K2CdGeS4 (I-4)
functional: LDA
remark: without LO-TO splitting
highest-frequency Γ mode without LO–TO splitting: 384 cm^-1

LuSe2 (C2/m)
functional: HSE
calculated energy gap: 2.30 eV

In2HfCl2Br4 (C2/m)
functional: MS2
remark: doubtful: it includes the strain energy of another functional's geometry
ΔHf: -1.26 eV/atom

InGa3PSb3 (Cm)
functional: r²SCAN
mean density of states in a window of roughly ±0.2 eV centred on EF: 0.388 states/eV per atom

Ga3AsSb2 (P3m1), at 8 GPa
functional: LDA
mean density of states in a window of roughly ±0.2 eV centred on EF: 0.023 states/eV per atom

KNaAg2Se2 (P-3m1)
functional: PET-OMAD-S (machine-learned potential)
softest optical mode frequency at q = 0 (negative if unstable): 42.89 cm^-1

Rb2CdCl2Br2 (I4/mmm)
functional: GGA-PBEsol
remark: doubtful
harmonic mean of the directional hole effective masses: 1.802 m0

Sc5In3N8 (R-3m)
functional: r²SCAN
harmonic mean of the directional hole effective masses: 0.422 m0

Zn3ScS4 (Cmmm)
functional: N12
mean density of states in a window of roughly ±0.2 eV centred on EF: 0.361 states/eV per atom

Sn4S2SeTe (C2/m)
functional: TM
remark: doubtful: it includes the strain energy of another functional's geometry
ΔHf: -0.42 eV/atom

Mo6RhAg (Pm-3)
functional: BEEF-vdW
ΔHf: 0.23 eV/atom

In2O3 (R-3), sheared by +0.75% between the [11-20] and [1-100] axes
functional: LDA
total energy per atom referenced to zero strain: 0.177 meV/atom
σ_shear: 0.570 GPa

Zn3CdHg2Se4Te2 (Cm)
functional: r²SCAN
average distance from Cd to its 4 nearest neighbors: 2.661 Å
average distance from Zn to its 4 nearest neighbors: 2.554 Å

VRu2Zn (P4/mmm), pressurized to 16 GPa
functional: vdW-DF3-opt2
mean atomic volume: 12.5 Å3/atom

Ba3As2P4N8O6 (P-1), under uniaxial strain of -2.4% in the [001] direction
functional: r²SCAN
remark: without LO-TO splitting
highest-frequency Γ mode without LO–TO splitting: 1180 cm^-1

Ru3Al5 (Pmm2)
functional: PET-MAD-S 1.6 (machine-learned potential)
modulus of rigidity (Hill average): 65.14 GPa
Hill-averaged Young's modulus: 169.6 GPa
Poisson's ratio (Voigt–Reuss–Hill average): 0.302
longitudinal sound velocity vl (polycrystalline): 5.994 km/s
transverse elastic wave velocity in the polycrystal: 3.191 km/s
elastic Debye temperature θD: 438.2 K

A15 Ta3Au, under uniaxial strain of +0.5% in the [001] direction
functional: HSE12s
mean density of states in a window of roughly ±0.2 eV centred on EF: 1.129 states/eV per atom
total energy per atom referenced to zero strain: 0.473 meV/atom
stress along the uniaxial loading direction (positive for tension): 1.851 GPa

B19 VPt (Pmma)
functional: HISS+SOC
calculated energy gap: 0.00 eV

La3ZnCd2 (P4/mmm), with the lattice vectors of La3ZnIn2
functional: HSE
mean density of states in a window of roughly ±0.2 eV centred on EF: 0.914 states/eV per atom

CdZnSn2As4 (I-4), at 6 GPa
functional: HSE
calculated minimum direct energy gap: 0.874 eV

Pt2CuIn (Fm-3m)
functional: SCAN+rVV10
calculated energy gap: 0.00 eV

Ba2Mg2Te3Se (Pm)
functional: GGA-PBEsol
mean atomic volume: 31.2 Å3/atom

TaNbCo6Al4 (I4/mmm), -2.25% biaxial strain in the (001) plane
functional: MACE-MPA-0 (machine-learned potential)
remark: without LO-TO splitting
highest-frequency Γ mode without LO–TO splitting: 392 cm^-1

CaGeTe2 (R-3m), pressurized to 2 GPa
functional: GGA-PBEsol
mean atomic volume: 27.6 Å3/atom